Within GGA-PBE, the aluminum hafnium tantalum oxide AlHfTaO6 in P42nm, No. 102 is found to have a D_calc of 7.87 g/cc, a formation energy ΔE_cp relative to the most competing phases of 53 meV atom⁻¹ and an E_coh per atom of 7.13 eV per atom.

the dysprosium ruthenium boride DyRuB4 in Cmmm, No. 65 was studied in GGA-PBE, where its D_calc equals 8.36 g/cc, its formation energy ΔE_cp relative to the most competing phases equals -48 meV atom⁻¹ and its Fermi-level density of states equals 0.19 per eV per atom.

potassium tetrafluoropalladate(II) in I4/mmm, No. 139 was studied in r²SCAN, where its D_calc equals 3.62 g/cc, its formation energy ΔE_cp relative to the most competing phases equals 32 meV atom⁻¹ and its E_coh per atom equals 3.69 eV per atom.

F3FeMnO in P-1, No. 2 was studied in r2SCAN+U, where its D_calc equals 4.62 g/cc and its formation energy ΔE_cp relative to the most competing phases equals 124 meV atom⁻¹.

barium hydroxide in Cc, No. 9 was studied in r2SCAN+rVV10, where its D_calc equals 4.73 g/cc, its formation energy ΔE_cp relative to the most competing phases equals 22 meV atom⁻¹ and its E_coh per atom equals 4.48 eV per atom. In experiments on Ba(OH)2 (rhombic), the density is 4.5 g/cm³ (293 K).

Mn4PdZn intermetallic in P4/mmm, No. 123 was studied in r²SCAN, where its D_calc equals 7.48 g/cc, its formation energy ΔE_cp relative to the most competing phases equals -35 meV atom⁻¹, its E_coh per atom equals 3.33 eV per atom and its Fermi-level density of states equals 0.28 per eV per atom.

Within r2SCAN+U, Li4Fe3TiO8 in C2/m is found to have a D_calc of 4.18 g/cc and a formation energy ΔE_cp relative to the most competing phases of 41 meV atom⁻¹.

Within r²SCAN, Y6Ni2Sn intermetallic in Immm, No. 71 is found to have a D_calc of 5.50 g/cc, a formation energy ΔE_cp relative to the most competing phases of 35 meV atom⁻¹ and an E_coh per atom of 4.55 eV per atom.

Within r2SCAN+U+rVV10, the cesium manganese chloride CsMnCl4 in Cmcm, No. 63 is found to have a D_calc of 3.08 g/cc and a Fermi-level density of states of 0.099 per eV per atom.

LuSbTe in P4/nmm, No. 129 was studied in r²SCAN, where its D_calc equals 8.65 g/cc, its E_coh per atom equals 4.15 eV per atom and its Fermi-level density of states equals 0.16 per eV per atom.

Br4Cl2TcV in C2, No. 5 was studied in r2SCAN+U, where its D_calc equals 3.97 g/cc and its formation energy ΔE_cp relative to the most competing phases equals -5 meV atom⁻¹.

C4Na2O8Sn in C2/c, No. 15 was studied in r²SCAN, where its D_calc equals 3.01 g/cc, its formation energy ΔE_cp relative to the most competing phases equals 83 meV atom⁻¹ and its E_coh per atom equals 5.36 eV per atom.

the cobalt iridium germanide CoIrGe2 in P21/m, No. 11 (NSP calculation) was studied in r²SCAN, where its D_calc equals 11.48 g/cc, its E_coh per atom equals 5.09 eV per atom and its Fermi-level density of states equals 0.576 per eV per atom.

the radium lanthanum osmium oxide Ra2LaOsO6 in Pc, No. 7 was studied in r²SCAN, where its D_calc equals 8.59 g/cc, its formation energy ΔE_cp relative to the most competing phases equals 181 meV atom⁻¹ and its E_coh per atom equals 5.65 eV per atom.

Within r2SCAN+rVV10, CdI2-type cobalt dioxide is found to have a D_calc of 5.22 g/cc and an E_coh per atom of 4.61 eV per atom.

Within r2SCAN+rVV10, CoMnN3P in Cc, No. 9 is found to have a D_calc of 5.04 g/cc, a formation energy ΔE_cp relative to the most competing phases of -31 meV atom⁻¹ and an E_coh per atom of 4.92 eV per atom.